Calculations on tricarbonyl(cycloheptatriene)molybdenum adsorbed on a full inhibitor layer of bis(dimethylamino)dimethylsilane (bound by SiMe2(NMe2)2 + H* → SiC4H12N* + C2H7N; 2.1 per nm²), less one molecule per cell, on amorphous SiO2 surface with an OH density of 4.1 nm⁻² (1.45 nm² periodic slab model) with optB88-vdW//r2SCAN+rVV10 (remark: not checked against measurements; one patch of a glass that a learned potential made; the reference layer relaxed to a lower form; the slab has a lower form) yield an adsorption energy for molecular (undissociated) adsorption, negative if favorable of -1.04 eV.

With r2SCAN+rVV10, we obtain for dimethylbis(methylcyclopentadienyl)hafnium adsorbed on a full inhibitor layer of aniline (bound by aniline → C6H6N* + ½ H2; 2.0 per nm²) on pristine W(110) (1.48 nm² periodic slab model) (remark: not checked against measurements) an adsorption energy for molecular (undissociated) adsorption, negative if favorable of -1.12 eV.

With ωB97M-V//r2SCAN+rVV10, we obtain for Hf(NO3)4 adsorbed on a full inhibitor layer of acetylacetone (enol) (bound by Hacac + NH2* → C5H7O2* + NH3; 3.4 per nm²), less one molecule per cell, on amorphous Si3N4 with 4.3×10¹⁴ cm⁻² NH2 and 4.3×10¹⁴ cm⁻² NH (1.16 nm² periodic slab model) (remark: not checked against measurements; one patch of a glass that a learned potential made; the slab has a lower form) an adsorption energy for molecular (undissociated) adsorption, negative if favorable of -1.67 eV.

Calculations on TiBr4 adsorbed on bare Ru(0001) (1.01 nm² cell) with r2SCAN+rVV10 (remark: the adsorbed molecule has a nearly broken bond) yield an adsorption energy for molecular (undissociated) adsorption, negative if favorable of -4.45 eV.